Calculated properties

LDA predicts that Ga5P3As2 [R3m] (remark: doubtful: it includes the strain energy of another functional's geometry) has a formation energy of -0.34 eV/atom.